DFT results

Compound & Functional & Closest C separation at the diffusion saddle point (lowest-barrier hop) [Å] & Height above the topmost atom of the clean surface at the saddle point of the lowest-barrier hop [Å] & Bader charge at the transition state for the most favourable hop [e] & abs(m_s) of the adatom from Hirshfeld partitioning, saddle point of the lowest-barrier hop [μ_B] \\
\hline
isolated Sn adatom on the bare TaC(100) surface & r²SCAN+rVV10 & 2.58 & 2.11 & 0.19 & 0.00 \\